Simulation summary

## NaLiS (space group P4/nmm)
r2SCAN results
volume per atom: 17.3 A^3/atom

## Na2HOCl (space group P21/m)
r²SCAN+D3(BJ) results
volume per atom: 14.6 A^3/atom

## nickel(II) oxide (NiO) (space group Cmcm, no. 63)
AM05 results
net magnetic moment μ: 0.00 μB per atom

## TaSc6O12 (space group R-3, no. 148)
optB88-vdW results
remark: doubtful: it includes the strain energy of another functional's geometry
formation energy from the elements: -3.64 eV per atom